ωB97X-D3(BJ) gives the pre-reactive complex for MoOCl4 + cyclo-(OSiH2OSiH2OSiH2) → MoO(OSiH2OSiH2OSiH2Cl)Cl3 (gas phase) (singlet; second reactant: a molecular model of a siloxane ring of three Si; surface modeled: silica) a d(Si–Cl) for the bond formed by the reaction of 3.11 Å and a MBO(Si–Cl) for the bond formed during the reaction of 0.07.

ωB97X-D3(BJ) predicts that the reactant complex of the gas-phase reaction MoOCl4 + Si(NH2)(OSiH3)3 → MoO(NH2)Cl3 + SiCl(OSiH3)3 (singlet; second reactant: a molecular model of an amino group on oxide; surface modeled: silicon oxynitride) has a d(Si–Cl) for the bond formed by the reaction of 3.37 Å and a MBO(Si–Cl) for the bond formed during the reaction of 0.06.

B3LYP-D4/C-PCM predicts that the first transition state in the aqueous cleavage of the Si-Cl bond of Si(SiH3)3-Cl (a cluster model of silicon after a halogen's etch) by HF (3 further explicit waters, etchant at 1 mol/L, associative path; at this point: Si-F forms) has a silicon–chlorine separation along the bond to the leaving group of 2.202 Å, a magnitude of the imaginary wavenumber of 108 cm-1, a d(Si–F) of the forming bond of 2.418 Å and a forming bond–leaving group bond angle of 175 °.

ωB97X-D3(BJ) predicts that gaseous SiCl2(thf)⁺ (doublet, cation of: dichloro(tetrahydrofuran)silicon) has a Si–Cl distance (center to ligand) of 2.011 Å, a Si–O distance of 1.755 Å, a θ(Cl–Si–Cl) of 114 °, a smallest Cl–Si–O bond angle of 104 ° and a largest angle subtended at Si by Cl and O of 105 °.